Calculated properties

| Crystal | Space group | Case | Functional | Remark | Result |
|---|---|---|---|---|---|
| clean (110) surface of tungsten | - | band of the antisymmetric Mo-Cl stretch of Cl bonded to Mo and W (one mode per cell) at the reacting site before the step MoCl4* → MoCl3* + Cl* (earlier: MoCl5 dissociates at its bond to Cl), simulation cell of 1.1 nm² | r2SCAN+rVV10 | - | average bond length for the stretching mode 2.439 angstrom; bond-parallel Cartesian force constant k∥ between the two bonded atoms 6.1 eV/Å² |
| BiSbTe3 | P2/m | interstitial Ar, an ordered alloy, with the pure elements as reservoirs | r2SCAN+rVV10 with HSE06 band edges | an unsure finite-size correction; a lower state may be missing; not converged with the cell's size; not checked against measurements | defect formation energy E^f for a mid-gap Fermi level 1.85 eV; ground-state defect charge for EF − EV = Eg/2 0.00 e |
| β-trisilicon tetranitride | - | vanadium-on-Si substitution, q = -1, S = 1, approx. Cs point group | PBEsol on HSE06 geometries | - | summed spin population Σρ(N) 0.19 electrons; summed spin population Σρ(Si) 0.10 electrons; summed spin population Σρ(V) 1.71 electrons |
| reaction Ni(tmeda)Cl2* → Ni(CH3N(CH2)CH2CH2N(CH3)CH3)Cl2* + H* on Al/Ni-terminated NiAl(110) precovered with 21.9 Ni per nm² | - | 1.64 nm² cell, tmeda: tetramethylethylenediamine | optB88-vdW//rev-vdW-DF2 | the same calculation in rev-vdW-DF2 missed its lab check on clean surfaces' barriers; the program warned about an electronic state | energy of the activated complex relative to the reactant in the gas phase -1.95 eV; ΔΔE_TS (covered − clean, each vs. gas phase) -1.62 eV |
| ferroelectric o-phase (Pca21) Hf0.5Zr0.5O2 (001) layer between two grounded Mo (110) contacts | - | 8 cation planes thick, ordered alloy, bcc Mo strained to fit the film, abrupt single-domain model, polarization counted from cubic fluorite, with Zn in place of all the outermost cations and 1 O removed for each outermost cation at its top interface, polarized toward the top interface | r2SCAN+rVV10 | not checked against measurements; the film became distorted at an interface | top-interface n-type SBH change from its stoichiometric value 0.19 eV |
| otherwise hydrogen-terminated 4H-SiC(0001) surface with steps one bilayer high | - | reaction SiH3* + H* → SiH2* + H2(g) (elimination from an adsorbed fragment; the group's H leaves with the other site's H) at an atom of a step's edge and a top atom bonded to it (C-SiH3 and Si-H), surface supercell of 2.62 nm² | ωB97M-V//r2SCAN+rVV10 with a CCSD(T) cluster correction | not checked against measurements | reaction energy including product desorption 1.97 eV; reaction energy, final state = products on the surface before desorption 1.93 eV; desorption energy of the gaseous product 0.04 eV |
| HBr-covered rutile TiO2(110) (3.5 HBr/nm², initially bare) | - | cell area 1.15 nm² | r2SCAN+rVV10 | a rebuilt layer, which a real surface needn't reach; from a provisional projection; sensitive to the slab's thickness | arithmetic mean of the Br-Ti ICOHP over added Br atoms bonded to 1 Ti -3.26 eV; mean bromine–titanium bond order (ICOBI) for added bromine bound to 1 Ti 0.73 |
| reduced-density amorphous InGaZnO4 (ρ = 4.75 g cm⁻³) | - | metal atom (of those within 4 Å) whose 1s level changes most at an O vacancy (charge +2) | HSE06 ΔSCF on r2SCAN geometries | not checked against measurements; a learned potential made the glass; without the cell's charged background, about 0.2 eV higher per unit of positive charge; some sites include a lasting rearrangement of the glass | ΔEB(Zn 2p) relative to the Zn average in the defect-free film (mean of the 10 sites coordinated to 3 O) 0.86 eV; ΔEB(Zn 2p) relative to the Zn average in the defect-free film (mean of the 4 sites coordinated to 4 O) 0.09 eV |
| the aqueous conversion of [Mn(HSO4)(H2O)5]⁺ (octahedral, sextet, ligand bound by 1 sulfuryl O, protonated at sulfuryl O) to [Mn(HSO4)(H2O)4]⁺ (octahedral, sextet, ligand bound by 2 sulfuryl O, protonated at sulfuryl O) | - | balanced by liquid water; ligand, in any protonation state: sulfate | LC-ωPBE-D3(BJ)/SMD//B3LYP-D4 with no outer waters | not checked against measurements | ΔG°(25 °C) 13.4 kJ mol⁻¹ |
| N vacancy with added H and F near the interface of Al2O3 on GaN(0001) | - | distance from interface 1 1.5 Å, within GaN, (0001) Ga-face in contact with Al2O3 | r²SCAN | one site in one model; one charge is only metastable; the same calculation in HSE06 missed its lab check | (+1/0) charge transition level above the VBM of GaN 2.87 eV; (-1/-2) charge transition level above the VBM of GaN 3.10 eV |
| zincblende gallium monoarsenide | #216 | Na(Ga) defect, total spin moment of 1 μB in the -1 charge state and 0 μB in the -2 charge state | DD-r2SCAN | such values missed their lab check | vertical emission energy for radiative capture of an electron by the defect in charge state -1 0.59 eV; vertical optical ionization energy, hole to the valence band, initial charge state -1 0.76 eV |
| CuI (copper monoiodide) | #216 | tensile loading in the [100] direction, uniaxial stress state | r²SCAN | past the first instability in r2SCAN | transverse strain perpendicular to the loading direction and to [010] at 60% tensile strain -10.3 %; transverse strain perpendicular to the loading direction and to [010] at 62.5% tensile strain -10.3 %; transverse strain perpendicular to the loading direction and to [010] at 65% tensile strain -10.3 %; transverse strain perpendicular to the loading direction and to [010] at 67.5% tensile strain -10.4 %; transverse strain perpendicular to the loading direction and to [010] at 70% tensile strain -10.6 % |
| fluorinated monoclinic HfO2(001) with 7.6 bridging F per nm², then modified by replacing O with 2 F at 0.9 per nm² | - | recoil ejection of HfF4 from the surface, collective kick of the HfF4 unit (shared ligands in) along the surface normal, outward, 3 Hf–O and 3 F–Hf bonds to the surface, Hf at −1.70 Å relative to the highest atom, 1.06 nm² cell, 0 K | r2SCAN+rVV10 on r2SCAN geometries | not checked against measurements | frozen-geometry removal energy E_rem of neutral HfF4 12.03 eV |
| Si(100)-(2×1):H,NH2 (one of each per dimer, NH2 at the same end of every dimer in a row) | - | band of the N-C stretch of CH2 bonded to C and N (mixed with the N-C stretch of CH3 bonded to N; the higher in wavenumber of 2 such; 3 modes per cell) at the reacting site after the step N-H* + Hf(NEtMe)4 → N-Hf(NEtMe)3* + HNEtMe, simulation cell of 1.2 nm² | rev-vdW-DF2 | the product may have lower forms | average bond length for the stretching mode 1.458 angstrom |
| HfC (hafnium(IV) carbide) | #225 | Sb(C) defect | RPBE on r2SCAN geometries | not checked against measurements | heat of solution of antimony (references: bulk Sb, diamond-phase carbon) 6.03 eV |
| solid Au(C12H27P)(C6H9) (C12H27P has SMILES CC(C)(C)P(C(C)(C)C)C(C)(C)C, C6H9 has SMILES [C-]#CC(C)(C)C) | - | molecular crystal, space group Pna21, 4 formula units per primitive cell | rev-vdW-DF2 | - | calculated density 1.624 g/cm³; lattice constant along the shortest cell axis 11.130 angstrom; middle lattice constant 12.892 angstrom; greatest of the three unit-cell edge lengths 13.694 angstrom; lowest zone-centre optical phonon wavenumber 23 cm⁻¹ |